DFT results

Formula  Space group  Case  Functional  Electron affinity [eV]
Ga3AlN4  P3m1  (11-20) facet, 7.9 Å film  PBEsol  3.89
ZrSnS4  Imma  (110) facet, 5.1 Å film  r2SCAN  4.91